Compound; Space group; Method; Calculated electronic band gap [eV]
NbTl₃Se₄; I-43m; HSE06; 2.61
Bi2MgTiO6; P21/c; HSE06; 3.39